First-principles data

cubic Fe7Co [Fm-3m, no. 225] was studied in r2SCAN, where its mass per unit volume equals 7.826 g/cm³, its average nearest-neighbour interatomic distance equals 2.565 Å, its unit cell dimension a equals 7.255 Å and its ⟨dNN⟩ (Fe site, 12-fold coordination) equals 2.565 Å.